{"compound": "the reaction Ru(Me-amd)2(CO)2* → Ru(Me-amd)2(CO)* + CO* on Ru(10-15) precovered with 10.6 B per nm²", "system": "1.69 nm² cell, Me-amd: N,N'-dimethylacetamidinate", "method": "harmonic transition-state theory on optB88-vdW//rev-vdW-DF2", "remark": "the same calculation in rev-vdW-DF2 missed its lab check on clean surfaces' barriers; the barrier may be far too high, as the path may not begin at the reactant's lowest pose; the saddle has no imaginary mode on a rigid slab; the surface itself rearranges; the search may have missed a lower arrangement of the layer; may be too fast, as any rise to the separated fragments isn't counted", "log10 of the reactive sticking coefficient at 300 °C": 0.0}
{"compound": "HCOOH* dissociation into COOH* + H* on the Rh(111) surface at an acac coverage of 1.9 nm⁻²", "system": "1.57 nm² cell, acac: acetylacetonate", "method": "harmonic transition-state theory on r2SCAN+rVV10//rev-vdW-DF2", "remark": "the same calculation in rev-vdW-DF2 missed its lab check on clean surfaces' barriers; any barrier to entering the layer is left out; the slab's lower magnetic state isn't used", "log10 of the reactive sticking probability at 300 °C, assuming no blocking by the layer": 0.0}
{"compound": "elementary step Mo((CH₃)₃CN)2(N(CH₃)₂)2(ads) → Mo((CH₃)₃CN)(N(CH₃)₂)2(ads) + (CH₃)₃CN(ads) on CO-precovered Mo(110) (9.1 CO nm⁻²)", "system": "1.75 nm² of surface per periodic cell", "method": "harmonic transition-state theory on RPBE//rev-vdW-DF2", "remark": "the barrier may be far too high, as the path may not begin at the reactant's lowest pose; the layer rearranges into a higher form than its reference, and a lower one may exist; only an estimate, as no saddle converged; may be too fast, as any rise to the separated fragments isn't counted", "log10 of the reactive sticking probability at 300 °C, assuming no blocking by the layer": -85.6}
{"compound": "N(CH₃)₂ elimination from Al(N(CH₃)₂)3* to Al(N(CH₃)₂)2* + N(CH₃)₂* on Al-terminated RuAl(100) with an O precoverage of 16.1 per nm²", "system": "1.61 nm² of surface per periodic cell", "method": "harmonic transition-state theory on r2SCAN+rVV10//rev-vdW-DF2", "remark": "the same calculation in rev-vdW-DF2 missed its lab check on clean surfaces' barriers; the surface itself rearranges; counts from the reactant's rearranged layer; the top may be too high, as its layer is in a higher form than the reactant's; may include a further rebuilding of the surface; any barrier to entering the layer is left out; only an estimate, as no saddle converged; may be too fast, as any rise to the separated fragments isn't counted", "log10 of the reactive sticking probability at 300 °C, assuming no blocking by the layer": 0.0}
{"compound": "HCHO* → HCO* + H* on Ir(111) precovered with 1.9 hfac nm⁻²", "system": "1.61 nm² cell, hfac: hexafluoroacetylacetonate", "method": "harmonic transition-state theory on optB88-vdW//rev-vdW-DF2", "remark": "the same calculation in rev-vdW-DF2 missed its lab check on clean surfaces' barriers; any barrier to entering the layer is left out; the saddle is mainly another motion than the bond's breaking", "log10 of the reactive sticking probability at 300 °C, assuming no blocking by the layer": 0.0}
{"compound": "reaction Co(iPr-amd)2* → Co(CH3CH(CH2)NC(CH3)NCH(CH3)CH3)(iPr-amd)* + H* on Co/Si-terminated CoSi(100) precovered with 2.6 CH3 per nm²", "system": "1.56 nm² cell, iPr-amd: N,N'-diisopropylacetamidinate", "method": "harmonic transition-state theory on RPBE//rev-vdW-DF2", "remark": "may be too fast, as any rise to the separated fragments isn't counted; may be bound too weakly, as this method favours another spin", "log10 of the reactive sticking probability at 300 °C, assuming no blocking by the layer": -31.5}
{"compound": "reaction Mo(C6H6)2* → Mo(cyclo[CCHCHCHCHCH])(C6H6)* + H* on Si-terminated tetragonal MoSi2(112) precovered with 19.4 Mo per nm²", "system": "1.65 nm² of surface per periodic cell", "method": "harmonic transition-state theory on rev-vdW-DF2", "remark": "this method missed its lab check on clean surfaces' barriers; the barrier may be far too high, as the path may not begin at the reactant's lowest pose; the surface itself rearranges; may be too fast, as any rise to the separated fragments isn't counted", "log10 of the reactive sticking coefficient at 300 °C": 0.0}